- ordered Cd0.6Zn0.4Te (space group Cm): WC energy of formation -0.3 eV/atom
- Na2TcI6 (space group R-3): rVV10 energy of formation -0.9 eV/atom
- Cs2Rb2Cd4SbAs3 (space group I4mm): DFT-PBEsol energy of formation -0.4 eV/atom
- Ni2Cu13 (space group P-1): DFT-r2SCAN energy of formation 0.0 eV/atom
- CoCu8 (space group I4/mmm): DFT-PBEsol energy of formation 0.1 eV/atom
- ZrSnSe4 (space group Cmc21), sheet, 1 layer: MS-PBEl (remark: doubtful: it includes the strain energy of another functional's geometry) energy of formation -0.9 eV/atom
- InGaAl4Sb4As2 (space group Cm): DFT-PBEsol energy of formation -0.2 eV/atom
- Fr2NaTlF6 (space group Fm-3m): DFT-PBEsol energy of formation -2.4 eV/atom
- Hf2ScPdCu2Zn3 (space group Amm2): DFT-PBEsol energy of formation -0.4 eV/atom
- YFeGe (space group I4/mmm): SevenNet-l3i5 (machine-learned potential) energy of formation -0.6 eV/atom
- ordered W0.2Mo0.8Se2 (space group Cm), isolated sheet, 1-layer: HSE06+D3(BJ) (remark: doubtful: it includes the strain energy of another functional's geometry) energy of formation -0.6 eV/atom
- Nb4Co3Ir (space group Pm): DFT-PBEsol (remark: doubtful: it relaxed to a cell whose proportions differ from the given one's by over 8%) energy of formation -0.2 eV/atom
- Ta2MoSi2C5 (space group P3m1): DFT-r2SCAN energy of formation 0.1 eV/atom
- SrCoSi (space group P4/nmm): mBEEF (remark: doubtful: it includes the strain energy of another functional's geometry) energy of formation -0.4 eV/atom
- TiRuTaVO8 (space group Imm2): DFT-PBEsol energy of formation -2.4 eV/atom
- SnPb2Si3C4Ge2 (space group P1): MS2 (remark: doubtful: it includes the strain energy of another functional's geometry) energy of formation 0.7 eV/atom